compound; symmetry; theory; formation energy [eV/atom]
YCrO₄ (yttrium chromium oxide); No. 141; r2SCAN; -2.8
CaTa₄O₁₁ (calcium tantalum oxide); No. 182; optB88-vdW; -3.2